Computed values

1. Br₂Li₅N in Immm, #71, (010)-oriented surface, t_film = 9.0 Å: HISS electron affinity 1.45 eV